Formula & Symmetry & Case & Theory & Remark & Result \\
\hline
ceria (CeO₂) & Fm-3m & cadmium incorporated on the cerium sublattice & G0W0 from r2SCAN + r2SCAN relaxation energies & r2SCAN misplaces the host's 4f levels; the host's gap may be too narrow; the carriers probably lie mostly on the host's atoms; not converged with the cell's size; not checked against measurements & (+1/0) defect level above the top of the valence band 0.80 eV \\
gaseous Zr(NH2)2 & - & name: diamidozirconium & binary-encounter-Bethe (BEB) theory on G0W0 levels//ωB97X-D3(BJ) & not checked against measurements; a ground state's spin is unsure; spin-contaminated & total EI cross section (50 eV) 12.5 Å²; total EI cross section (70 eV) 12.6 Å²; total EI cross section (100 eV) 11.9 Å²; total EI cross section (200 eV) 9.16 Å²; total EI cross section (500 eV) 5.28 Å²; total EI cross section (1000 eV) 3.18 Å² \\
H-occupied O vacancy in amorphous In-Al oxide with In:Al = 2:1 & - & n-type limit (EF at the CBM), references ½O₂ and ½H₂ & HISS & a learned potential made the glass; not checked against measurements; some of its traps are shallow in r2SCAN, and may ionise in a larger cell; at some sites another trap is over 1 eV lower & formation energy spread (1σ) over sites at charge -1 0.80 eV \\
bare Ir(111) substrate & - & ordered monolayer of the thiol C11H24OS (R-SH → RS* + ½ H2, R = 11-hydroxyundecyl), 4.49 molecules per square nanometre, with 2 in the computational cell & r2SCAN+rVV10 on rev-vdW-DF2 geometries & not checked against measurements & φ (uncoated substrate) 5.64 eV \\
Si₃H₈ adsorbed on Si-terminated CoSi₂(111) precovered with 5.4 Co per nm² & - & supercell area of 1.12 nm² & rev-vdW-DF2 & a pose with a barely broken bond is lower; an adsorbed state may be short-lived; it may split as it lands & shortest Si–Co bond length between adsorbate and surface 2.32 Å; shortest H–Co bond length between adsorbate and surface 1.53 Å; nearest-neighbor distance from adsorbate Si to surface Si 2.69 Å; largest Si-H bond length inside the adsorbate 1.81 Å; maximum Si-Si bond length within the adsorbate 2.40 Å \\
near-interfacial V_O defect with one H atom added, a-ZrO₂ on a-Al₂O₃ & - & in the amorphous Al₂O₃, 1.9 Å away from interface 1 & HISS & one site in one model; includes a wider rearrangement of the stack; not checked against measurements & Eb(H) at constant q = +1 (vs. free H atom, Eb > 0 means bound) 4.30 eV; dissociation energy for release of a free H atom, EF = E_CBM of a-ZrO₂ 2.04 eV \\
an α-In2Se3-type monolayer of In2SSe2 (S-In-Se-In-Se from the bottom) & - & relaxed from a polar start, fourfold metal below and sixfold above & r2SCAN+rVV10 & not checked against measurements; another form is lower than the polar one & d(In–Se) for 4-fold coordinated In 2.51 Å; d(In–S) for 4-fold coordinated In 2.54 Å; closest In–Se contact around 6-coordinate In 2.66 Å; longest In–Se contact around In in 6-fold coordination 2.86 Å \\
gaseous ZnO & - & name: zinc monoxide & binary-encounter-Bethe (BEB) theory on G0W0 levels//ωB97X-D3(BJ) & not checked against measurements; spin-contaminated & electron kinetic energy at the ionisation cross-section peak (E_peak) 95 eV \\
adsorbate-free Cu(111) & - & band of the symmetric C-H stretch of CH3 bonded to Si (3 modes per cell) at the reacting site after the step SiMe3(NMe2) → SiMe3* + NMe2*, 0.9 nm² surface cell & rev-vdW-DF2 & such values missed their lab check in r2SCAN+rVV10; the product may have lower forms & intensity-weighted mean harmonic frequency 2899 cm^-1 \\
diamond cubic Si & Fd-3m & In on Si's site next to Pt on Si's site, net spin 0 μB at charge +1 and 1 μB at charge 0 & DD-r2SCAN & the carrier changes its orbital on the way; from an extrapolated curve; such barriers missed their lab check, and real ones can be far lower & classical activation energy for electron capture at charge +1, from the CC diagram 0.84 eV \\
In-Ga-Zn oxide (amorphous, 1:4:1 metal atomic ratio) & - & O atom (neighbours Ga at 1.81 Å (which has 4 O), Zn at 1.88 Å (4 O), Zn at 2.05 Å (4 O); 2.63 Å from the defect) at an O vacancy (charge +2; the missing O was bonded to 2 In and 1 Ga; nearest metals In at 2.3 Å, Ga at 2.7 Å, In at 2.8 Å, Ga at 3.1 Å and Ga at 3.3 Å) & r2SCAN with a full core hole & such values missed their lab check; a learned potential made the glass & E_onset(with defect) − E_onset(without defect) for the same atom's O K-edge absorption -0.45 eV; shift in the center of gravity of the O K-edge absorption relative to the same atom without the defect 0.13 eV \\
bare monoclinic HfO2(-111) & - & ligand transfer O* + GeF4 → O-GeF3* + F*, which hands F to a top Hf atom (originally bonded to 6 O), 1.31 nm² cell & rev-vdW-DF2//r2SCAN+rVV10 & not checked against measurements; the ligand ends on another atom & lowest reaction energy found among the sites, separated reactants to product -2.61 eV \\
4H-SiC(0001) that is otherwise covered with H & - & reaction H(g) + SiH2Cl* → SiH2* + HCl(g) (abstraction by a radical) at a surface Si atom, neighbouring Si site occupied by H, cell area 0.98 nm² & r2SCAN+rVV10 & - & R(H-Cl) in the transition-state geometry, new bond 1.60 Å; d(Si–Cl) at the TS (bond cleaved) 2.25 Å; lower bound on the imaginary mode frequency at the first-order saddle point 568 cm^-1 \\
In-Ga-Zn oxide (amorphous, 2:2:1 metal atomic ratio) & - & O atom (of a hydroxyl; neighbours In at 2.32 Å (which has 6 O), In at 2.34 Å (5 O), In at 2.35 Å (6 O); H at 0.989 Å; 0.99 Å from the defect) at interstitial H (charge +1; as a hydroxyl; nearest metals In at 2.7 Å, Zn at 2.9 Å, In at 3.0 Å, Zn at 3.0 Å and In at 3.0 Å) & r2SCAN ΔSCF & a learned potential made the glass; includes a lasting rearrangement of the glass; without the cell's charged background, about 0.2 eV higher per unit of positive charge & XPS chemical shift ΔEb of the O 1s level relative to its mean in the defect-free film 0.33 eV \\
(100)-oriented Si₀.₅Ge₀.₅ with a 2×1 surface whose dimer atoms each carry one H & - & etch step (*Si)Si(OH)3 + H2O(g) → *SiH + Si(OH)4(g) (H2O breaking the last Si-Si back bond; once the site has reacted with 2 H2O), 1.22 nm² cell, at the silicon atom that initially has bonds of 1.63, 1.64 and 1.64 Å to oxygen and 2.35 Å to silicon and loses the 2.35 Å bond & transition-state theory on HSE06-D3(BJ)//r2SCAN+rVV10 with a ωB97M-V cluster correction & r2SCAN+rVV10 missed its lab check on barriers; one random arrangement of the alloy & common logarithm of the rate in s⁻¹ per empty site for crossing the barrier from the gas at 1 Torr and 25 °C -14.4; common logarithm of the rate in s⁻¹ per empty site for crossing the barrier from the gas at 1 Torr and 250 °C -7.4; common logarithm of the rate in s⁻¹ per empty site for crossing the barrier from the gas at 1 Torr and 600 °C -3.6; log10 k (k in s⁻¹, reaction from the adsorbed state, 25 °C) -9.8; log10 k (k in s⁻¹, reaction from the adsorbed state, 250 °C) -0.5; log10 k (k in s⁻¹, reaction from the adsorbed state, 600 °C) 4.4 \\
adatom of phosphorus on the TiSi(210) surface terminated by a mixed silicon–titanium layer & - & axes b < c < a, 1.0 P atoms/nm², most stable site & BEEF-vdW on rescaled rev-vdW-DF2 geometries & the same calculation in rev-vdW-DF2 missed its lab check on pure metals & energy of adsorption per phosphorus atom from PH₃ gas with 3/2 H₂ gas given off (negative for an exothermic process) -0.97 eV \\